First-principles data

- gaseous SbH2(NiPr2)⁻, doublet, anion of: (diisopropylamido)dihydridoantimony: ωB97X-D3(BJ) (remark: the ion is at best metastable) highest Hirshfeld spin population on one terminal hydrogen atom bound to the central antimony 0.09, Hirshfeld spin population of the diisopropylamide ligand 0.30